DFT results

[VO<sub>2</sub>(C<sub>2</sub>H<sub>3</sub>O<sub>2</sub>)(OH)]- in aqueous media (tetrahedral, singlet, ligand bound by 1 carboxyl O; ligand, in any protonation state: acetate) was studied in B3LYP-D4/C-PCM with no outer waters, where its V-O(carboxy) bond length equals 1.888 Å, its V–O<sub>oxo</sub> distance equals 1.623 Å and its V–OH distance equals 1.811 Å. Within B3LYP-D4/C-PCM with no outer waters, the aqueous [VO<sub>2</sub>(C<sub>2</sub>H<sub>4</sub>NO<sub>2</sub>)(H<sub>2</sub>O)] complex (distorted trigonal bipyramidal, singlet, ligand bound by 1 amine N and 1 carboxyl O; ligand, in any protonation state: glycinate) is found to have a V-O(carboxy) bond length of 1.969 Å, a V-N(amino) bond length of 2.122 Å, a V–O<sub>oxo</sub> distance of 1.612 Å and a V–OH2 bond length of 2.078 Å.